Simulation summary

Crystal; Symmetry; System; Method; Remark; Result
WO₃ (tungsten trioxide); P2₁/c, No. 14; substitutional platinum impurity at the tungsten site; HSE06; -; "zero-phonon energy for electron capture at a centre of charge -1 1.64 eV; Franck–Condon shift for electron capture at charge -1 1.36 eV; mean phonon energy Eph for capture of an electron by the -1 charge state 50 meV; S (Huang–Rhys, lower bound) for e⁻ capture at q = -1 27.3; classical barrier for nonradiative electron capture in the -1 charge state 0.01 eV"
CuAu-ordered GaAlAs2; P-4m2; vanadium (V, which isn't a vacancy) on Al's site, an ordered alloy; r²SCAN with HSE06 band edges; this method missed its lab check on levels; "0–0 transition energy for hole capture starting from charge state -1 1.59 eV; relaxation energy for hole capture in charge state -1 0.17 eV; average phonon energy ⟨ħω⟩ for hole trapping at a defect of charge -1 23 meV; Huang–Rhys factor S (lower bound, hole capture, q = -1) 7.2; ΔEb (classical, nonradiative hole capture, q = -1) 3.01 eV; emission linewidth at room temperature for hole capture by the -1 charge state 0.23 eV"
HfZrO₄ (HZO); Cmmm, No. 65; interstitial manganese; HSE06; "a lower state may be missing; this method missed its lab check on levels"; "zero-phonon energy for electron capture at a centre of charge +3 2.70 eV; Franck–Condon shift for electron capture at charge +3 1.44 eV; mean phonon energy Eph for capture of an electron by the +3 charge state 76 meV; S (Huang–Rhys, lower bound) for e⁻ capture at q = +3 18.9; classical barrier for nonradiative electron capture in the +3 charge state 0.28 eV; emission peak energy for radiative electron capture in charge state +3 1.27 eV"
InAl₃As₄; P4̄3m, No. 215; substitutional strontium impurity at the aluminum site, atomically ordered alloy; HSE06; not checked against measurements; "zero-phonon energy for electron capture at a centre of charge 0 1.69 eV; Franck–Condon shift for electron capture at charge 0 0.21 eV; mean phonon energy Eph for capture of an electron by the 0 charge state 26 meV; classical barrier for nonradiative electron capture in the 0 charge state 2.63 eV; emission peak energy for radiative electron capture in charge state 0 1.48 eV; photoluminescence linewidth at room temperature for recombination of a conduction-band electron with the defect in charge state 0 0.25 eV"
GaAl3P4; P-43m; interstitial Pt, an ordered alloy; DD-RSH-CAM; "a lower state may be missing; this method missed its lab check on levels"; "zero-phonon energy for electron capture at a centre of charge +1 1.90 eV; Franck–Condon shift for electron capture at charge +1 0.41 eV; emission peak energy for radiative electron capture in charge state +1 1.49 eV; photoluminescence linewidth at room temperature for recombination of a conduction-band electron with the defect in charge state +1 0.36 eV"
ceria (CeO₂); -; substitutional iridium impurity at the cerium site; r²SCAN with HSE06 band edges; a charge may not be stable; "0–0 transition energy for hole capture starting from charge state 0 2.24 eV; relaxation energy for hole capture in charge state 0 1.58 eV; average phonon energy ⟨ħω⟩ for hole trapping at a defect of charge 0 21 meV; Huang–Rhys factor S (lower bound, hole capture, q = 0) 76.7; ΔEb (classical, nonradiative hole capture, q = 0) 0.07 eV"
InAl7N8; Cm; Au on In's site, an ordered alloy; r²SCAN with HSE06 band edges; -; "zero-phonon energy for electron capture at a centre of charge 0 2.31 eV; Franck–Condon shift for electron capture at charge 0 0.51 eV; mean phonon energy Eph for capture of an electron by the 0 charge state 68 meV; classical barrier for nonradiative electron capture in the 0 charge state 1.57 eV; photoluminescence linewidth at room temperature for recombination of a conduction-band electron with the defect in charge state 0 0.47 eV"
alpha-molybdenum trioxide; -; substitutional boron impurity at the molybdenum site; HSE06; -; 0–0 transition energy for hole capture starting from charge state 0 2.28 eV
In₄AsP₃; P4̄3m, No. 215; interstitial palladium, atomically ordered alloy; DD-RSH-CAM; "a lower state may be missing; this method missed its lab check on levels"; zero-phonon energy for electron capture at a centre of charge +1 1.02 eV
hexagonal molybdenum ditelluride; -; interstitial nitrogen; HSE06; "a lower state may be missing; this method missed its lab check on levels"; "zero-phonon energy for electron capture at a centre of charge +1 0.84 eV; Franck–Condon shift for electron capture at charge +1 0.05 eV; emission peak energy for radiative electron capture in charge state +1 0.80 eV; photoluminescence linewidth at room temperature for recombination of a conduction-band electron with the defect in charge state +1 0.11 eV"
Al2SbAs; P-4m2; Sr on Al's site, an ordered alloy; DD-RSH-CAM; this method missed its lab check on levels; zero-phonon energy for electron capture at a centre of charge 0 0.94 eV
MgZnSe₂; P4̄m2, No. 115; substitutional molybdenum impurity at the zinc site, atomically ordered alloy; r²SCAN+rVV10 with HSE06 band edges; -; "0–0 transition energy for hole capture starting from charge state 0 1.75 eV; relaxation energy for hole capture in charge state 0 0.45 eV; average phonon energy ⟨ħω⟩ for hole trapping at a defect of charge 0 25 meV; Huang–Rhys factor S (lower bound, hole capture, q = 0) 18.1; ΔEb (classical, nonradiative hole capture, q = 0) 0.95 eV; emission linewidth at room temperature for hole capture by the 0 charge state 0.37 eV"